When one H sitting in an O vacancy of amorphous In-Zn oxide having In:Zn = 1:1 (charge -1, H coordinated by 2 Zn (1.66 Å, 1.81 Å), nearest-neighbour O of H at 2.36 Å) is calculated with r²SCAN (remark: a learned potential made the glass; this method's wavenumbers just missed their lab check), the ω_max of H (harmonic) is 1508 cm-1 and the H Bader charge is -0.43 e.

We ran rev-vdW-DF2 on the reaction WOCl3* → WCl3* + O* on Si-terminated tetragonal WSi2(112) (remark: the saddle has no imaginary mode on a rigid slab; further bonds break past the saddle) and found that its breaking W-O bond distance at the TS is 2.41 Å, its transition-state net Bader charge of the adsorbate is -2.49 e and its ZPE correction to the forward barrier is -0.04 eV.

We ran a collision-limit estimate on PBE0-D3(BJ) on the gas-phase reaction MgCp(OEt) → MgCp + OEt (remark: not checked against measurements) and found that its upper limit of log10 k∞ (k∞ in s⁻¹) at 200 °C is -22.3, its upper limit of log10 k∞ (k∞ in s⁻¹) at 300 °C is -15.1 and its upper limit of log10 k∞ (k∞ in s⁻¹) at 400 °C is -10.1.

We ran HSE06 on r2SCAN geometries on a Ga atom (neighbours O at 1.81, 1.81, 1.92 and 1.93 Å; nearest metal Zn at 2.85 Å; 3.94 Å from the defect) at an O vacancy (charge +1; the missing O was bonded to 2 Ga and 1 Zn; nearest metals Zn at 1.6 Å, Ga at 1.7 Å, Ga at 2.7 Å, Ga at 3.2 Å and Ga at 3.5 Å) in a-GaZnO (Ga:Zn = 2:1) (remark: not checked against measurements; a learned potential made the glass; this method's Ga and In couplings were 30 to 70% too small in two measured radicals; the isotropic part lacks core polarization; this form is never the stable one in HSE06) and found that its ⁶⁹Ga Fermi-contact hyperfine constant is -8.3 MHz, its smallest-magnitude ⁶⁹Ga A-tensor principal value is -7.9 MHz, its ⁶⁹Ga hyperfine principal value (intermediate in magnitude) is -8.4 MHz and its largest-magnitude ⁶⁹Ga A-tensor principal component is -8.7 MHz.